At the DFT (r2SCAN) level, a Si_Sc substitutional defect at the Σ3 (112)[11̄0] symmetric tilt GB in Al₃Sc (L1_2) (substitutional at a Sc site 3.5 Å from the GB plane, one solute per 1.64 nm²) (remark: not checked against measurements) shows a segregation energy from a substitutional site in bulk Al3Sc (negative if bound) of -0.43 eV.